Calculated properties

Within r2SCAN+rVV10, the reaction Hf(OtBu)4 → Hf(OtBu)3* + OtBu* (Hf(OtBu)4 = tetrakis(tert-butoxo)hafnium) on fluorine-functionalized amorphous Al$_2$O$_3$ at a coverage of 7.2 F/nm² (2.22 nm² supercell) (remark: an unconfirmed saddle; one patch of a glass that a learned potential made; the slab has a lower form) is found to have a net Bader charge of the reacting Al atom at the TS of 2.60 e and a net Bader charge of the reacting Hf atom at the TS of 2.71 e.
Within r2SCAN+rVV10, the reaction Al(iBu)3 → Al(iBu)2* + iBu* (Al(iBu)3 = triisobutylaluminium) on bare (111) face of copper (1.48 nm² supercell) is found to have a net Bader charge of the reacting Al atom at the TS of 2.08 e and a net Bader charge of the reacting C atom at the TS of -0.26 e.